c-BN by vdW-DF-cx => net moment 0.0 μB/atom
hexagonal ScMgIn (space group P6₃/mmc, No. 194) by PBEsol => density 4.74 g/cm³, states at Fermi level 0.22 per eV per atom
Li2SiN2 (space group Pna21) by r²SCAN => net moment 0.0 μB/atom
monoclinic GdMoO₄Cl (space group C2/m, No. 12) by r2SCAN+rVV10 (remark: the magnetic order is undecided) => net moment 0.0 μB/atom
tetragonal P₄N₄Cl₈ (space group I4̄, No. 82) by r2SCAN+rVV10 => net moment 0.0 μB/atom
orthorhombic SrTaO₂N (space group Pmc2₁, No. 26) by r2SCANh => calculated band gap 2.4 eV; vs experiment: SrTaO2N (perovskite, I4/mcm): optical gap = 2.1 eV (powder, from absorption onset wavelength, diffuse reflectance)
orthorhombic Tl₂AgTaS₄ (space group Fddd, No. 70) by HSE06 => calculated band gap 2.7 eV
orthorhombic CeRhGe (space group Pnma, No. 62) by r²SCAN => energy of formation -1.0 eV/atom